{"compound": "Co4Pt5Zn", "space_group": "P4/mmm", "system": "(110) surface, 3.8 Å film", "method": "WC", "net magnetization [μB per atom]": 1.02}
{"compound": "scandium manganese molybdenum oxide Sc2MnMoO6", "space_group": "R3", "method": "DFT (PBEsol)", "remark": "doubtful", "net magnetization [μB per atom]": 0.30}
{"compound": "FeRh2Al8", "space_group": "Immm", "system": "(001) surface, 5.3 Å film", "method": "HSE06 hybrid DFT", "remark": "not the ground state; doubtful", "net magnetization [μB per atom]": 0.10}
{"compound": "Y2CoAg intermetallic", "space_group": "P4/mmm", "system": "(110) slab, 4.7 Å film", "method": "HSE06 hybrid DFT", "net magnetization [μB per atom]": 0.21}